Simulation summary

Within PBE0-D3(BJ)/SMD//B3LYP-D4 with no outer waters, the aqueous equilibrium [Cr(NH2OH)(H2O)5]³⁺ + NH2OH ⇌ [Cr(NH2OH)2(H2O)4]³⁺ + H2O (ligand, in any protonation state: hydroxylamine) (remark: the same calculation in ωB97M-V/SMD missed its lab check; the method's mean absolute error on like measurements is 10.0 log units) is found to have a log10 of the binding constant at 25 °C of 7.8. the aqueous equilibrium [Ba(H2O)9]²⁺ + C10H12N2O8⁴⁻ ⇌ [Ba(C10H12N2O8)(H2O)2]²⁻ + 7 H2O (ligand, in any protonation state: ethylenediaminetetraacetate) was studied in r2SCAN-D4/SMD//B3LYP-D4 with 12 explicit outer waters (remark: the same calculation in ωB97M-V/SMD missed its lab check; the method's mean absolute error on like measurements is 2.9 log units), where its log10 of the binding constant at 25 °C equals 18.8. Within ωB97M-V/SMD//B3LYP-D4 with 12 explicit outer waters plus a DLPNO-CCSD(T) correction found without them, the reaction of [Au(C2H3N3)(H2O)3]³⁺ with C2H3N3 in water to yield [Au(C2H3N3)2(H2O)2]³⁺ and H2O (ligand, in any protonation state: 1,2,4-triazole) (remark: the same calculation in ωB97M-V/SMD missed its lab check; the method's mean absolute error on like measurements is 2.3 log units) is found to have a log10 of the binding constant at 25 °C of 10.5. the substitution of C2H3N3 for H2O in aqueous [Pd(C2H3N3)(H2O)3]²⁺ to form [Pd(C2H3N3)2(H2O)2]²⁺ (ligand, in any protonation state: 1,2,4-triazole) was studied in r2SCAN-D4/SMD//B3LYP-D4 with no outer waters (remark: the same calculation in ωB97M-V/SMD missed its lab check; the method's mean absolute error on like measurements is 10.1 log units), where its log10 of the binding constant at 25 °C equals 9.0. Within ωB97M-V/SMD//B3LYP-D4 with no outer waters, the reaction of [Cr(H2O)6]³⁺ with C2H7NO in water to yield [Cr(C2H8NO)(OH)(H2O)4]³⁺ and H2O (ligand, in any protonation state: ethanolamine) (remark: this method missed its lab check; the method's mean absolute error on like measurements is 9.3 log units) is found to have a log10 of the binding constant at 25 °C of 10.2 and a standard Gibbs energy of reaction at 25 °C of -58.5 kJ/mol. Within ωB97M-V/SMD//B3LYP-D4 with 12 explicit outer waters plus a DLPNO-CCSD(T) correction found without them, ligand exchange in water (C2H8N2 + [Au(C2H8N2)(H2O)2]³⁺ ⇌ [Au(C2H8N2)2]³⁺ + 2 H2O) (ligand, in any protonation state: ethylenediamine) (remark: the same calculation in ωB97M-V/SMD missed its lab check; the method's mean absolute error on like measurements is 2.3 log units; a structure keeps a stray imaginary mode) is found to have a log10 of the binding constant at 25 °C of 29.9. Within r2SCAN-D4/SMD//B3LYP-D4 with 12 explicit outer waters, the solution equilibrium [Al(H2O)6]^3+ + C2H4NO2^- <=> [Al(C2H4NO2)(H2O)4]^2+ + 2 H2O with water as the solvent (ligand, in any protonation state: glycinate) (remark: the same calculation in ωB97M-V/SMD missed its lab check; the method's mean absolute error on like measurements is 2.9 log units) is found to have a log10 of the binding constant at 25 °C of 7.5. the aqueous-phase equilibrium with reactants [Ag(C3H4N2)(H2O)2]⁺ + C3H4N2 and products [Ag(C3H4N2)2]⁺ + 2 H2O (ligand, in any protonation state: imidazole) was studied in ωB97M-V/SMD//B3LYP-D4 with 12 explicit outer waters plus a DLPNO-CCSD(T) correction found without them (remark: the same calculation in ωB97M-V/SMD missed its lab check; the method's mean absolute error on like measurements is 2.3 log units), where its log10 of the binding constant at 25 °C equals 7.8. Within PBE0-D3(BJ)/SMD//B3LYP-D4 with 12 explicit outer waters, the aqueous equilibrium [Ag(S2O3)(H2O)]⁻ + S2O3²⁻ ⇌ [Ag(S2O3)2]³⁻ + H2O (ligand, in any protonation state: thiosulfate) (remark: the same calculation in ωB97M-V/SMD missed its lab check; the method's mean absolute error on like measurements is 3.3 log units) is found to have a log10 of the binding constant at 25 °C of 10.6. Within ωB97M-V/C-PCM//B3LYP-D4 with no outer waters, the aqueous equilibrium [Cd(CH2N5)(H2O)5]⁺ + CH2N5⁻ ⇌ [Cd(CH2N5)2(H2O)4] + H2O (ligand, in any protonation state: 5-aminotetrazolate) (remark: the same calculation in ωB97M-V/SMD missed its lab check) is found to have a log10 of the binding constant at 25 °C of 5.3. the complex-formation step [Fe(CN)2(H2O)4]⁺ + CN⁻ → [Fe(CN)3(H2O)3] + H2O in aqueous medium (ligand, in any protonation state: cyanide) was studied in ωB97M-V/SMD//B3LYP-D4 with 12 explicit outer waters (remark: this method missed its lab check; the method's mean absolute error on like measurements is 2.5 log units), where its log10 of the binding constant at 25 °C equals 10.1. the aqueous equilibrium [RhCl3(H2O)3] + Cl⁻ ⇌ [RhCl4(H2O)2]⁻ + H2O was studied in r2SCAN-D4/SMD//B3LYP-D4 with no outer waters (remark: the same calculation in ωB97M-V/SMD missed its lab check; the method's mean absolute error on like measurements is 10.1 log units), where its log10 of the binding constant at 25 °C equals 8.4. Within r2SCAN-D4/SMD//B3LYP-D4 with no outer waters, the aqueous equilibrium [Cu(C3H4N2)2]⁺ + C3H4N2 ⇌ [Cu(C3H4N2)3]⁺ (ligand, in any protonation state: imidazole) (remark: the same calculation in ωB97M-V/SMD missed its lab check; the method's mean absolute error on like measurements is 10.1 log units) is found to have a log10 of the binding constant at 25 °C of -1.2. the aqueous equilibrium [Sn(H2PO4)(H2O)4]⁺ + H2PO4⁻ ⇌ [Sn(H2PO4)2(H2O)] + 3 H2O (ligand, in any protonation state: phosphate) was studied in r2SCAN-D4/SMD//B3LYP-D4 with 12 explicit outer waters (remark: the same calculation in ωB97M-V/SMD missed its lab check; the method's mean absolute error on like measurements is 2.9 log units), where its log10 of the binding constant at 25 °C equals 0.4. the reaction [Ni(H2O)6]²⁺ + C6H18N4 ⇌ [Ni(C6H18N4)(H2O)2]²⁺ + 4 H2O in aqueous solution (ligand, in any protonation state: triethylenetetramine) was studied in ωB97M-V/SMD//B3LYP-D4 with no outer waters (remark: this method missed its lab check; the method's mean absolute error on like measurements is 9.3 log units), where its log10 of the binding constant at 25 °C equals 27.6 and its standard Gibbs energy of reaction at 25 °C equals -157.4 kJ/mol. Within PBE0-D3(BJ)/SMD//B3LYP-D4 with no outer waters, the substitution of C2H8N2 for H2O in aqueous [Sn(H2O)5]²⁺ to form [Sn(C2H9N2)(OH)(H2O)3]²⁺ (ligand, in any protonation state: ethylenediamine) (remark: the same calculation in ωB97M-V/SMD missed its lab check; the method's mean absolute error on like measurements is 10.0 log units) is found to have a log10 of the binding constant at 25 °C of 13.0.